[GFN1-xTB (tight binding)] In₃P₂As (I4̄m2, No. 119): G_VRH = 20.12 GPa, Hill-averaged Young's modulus = 54.50 GPa, elastic stiffness coefficient c11 = 94.30 GPa, elastic stiffness coefficient c12 = 39.95 GPa, elastic stiffness coefficient c13 = 52.88 GPa, elastic stiffness coefficient c33 = 81.51 GPa
[SevenNet-0+D3(BJ) (machine-learned potential)] MgZnCo₄O₈ (F4̄3m, No. 216): G_VRH = 54.09 GPa, Hill-averaged Young's modulus = 152.4 GPa, elastic stiffness coefficient c11 = 324.8 GPa, elastic stiffness coefficient c12 = 256.1 GPa, elastic stiffness coefficient c44 = 73.37 GPa
[r2SCAN meta-GGA] SnGeO₄ (I4₁/a, No. 88): G_VRH = 61.34 GPa, Hill-averaged Young's modulus = 166.7 GPa, elastic stiffness coefficient c11 = 403.9 GPa, elastic stiffness coefficient c12 = 185.9 GPa, elastic stiffness coefficient c13 = 126.5 GPa
[PET-MAD-S 1.6 (machine-learned potential)] MgCd₃ (Pm3̄m, No. 221): G_VRH = 12.59 GPa, Hill-averaged Young's modulus = 34.86 GPa, elastic stiffness coefficient c11 = 74.15 GPa, elastic stiffness coefficient c12 = 38.15 GPa, elastic stiffness coefficient c44 = 9.88 GPa, VRH Poisson's ratio = 0.384 [expt.: MgCd3 (P63/mmc): shear modulus = 11 GPa (Voigt average from measured stiffnesses)]
[PET-OMat-S+D3(BJ) (machine-learned potential)] Hf3ZrS7Se (Cm): G_VRH = 27.38 GPa, Hill-averaged Young's modulus = 66.81 GPa
[MACE-MPA-0 (machine-learned potential)] L12 PdNi₃: G_VRH = 88.56 GPa, Hill-averaged Young's modulus = 230.5 GPa, elastic stiffness coefficient c11 = 266.4 GPa, elastic stiffness coefficient c12 = 157.0 GPa, elastic stiffness coefficient c44 = 122.3 GPa, VRH Poisson's ratio = 0.301
[r2SCAN+D3(BJ)] Zn₂SSe (P4̄m2, No. 115): G_VRH = 33.55 GPa, Hill-averaged Young's modulus = 87.64 GPa, elastic stiffness coefficient c11 = 129.9 GPa, elastic stiffness coefficient c12 = 35.06 GPa, elastic stiffness coefficient c13 = 61.77 GPa
[MACE-MPA-0 (machine-learned potential)] RuNiAl4 (R-3m): G_VRH = 41.30 GPa, Hill-averaged Young's modulus = 110.1 GPa, elastic stiffness coefficient c11 = 164.9 GPa, elastic stiffness coefficient c12 = 82.48 GPa, elastic stiffness coefficient c13 = 76.06 GPa, elastic stiffness coefficient c33 = 188.7 GPa